{"compound": "a-InGaZnO4", "system": "O atom (bonded to 1 In and 2 Ga; 2.81 Å from the defect) at an O vacancy (charge +2; the missing O was bonded to 1 In, 2 Ga and 1 Zn; nearest metals In at 2.3 Å, Zn at 2.3 Å, Ga at 2.4 Å, Ga at 2.7 Å and Ga at 2.9 Å)", "method": "DFT (r2SCAN)", "remark": "such values missed their lab check; a learned potential made the glass; includes a lasting rearrangement of the glass", "quadrupole coupling C_Q of ¹⁷O [MHz]": 5.05, "field-gradient asymmetry η": 0.69}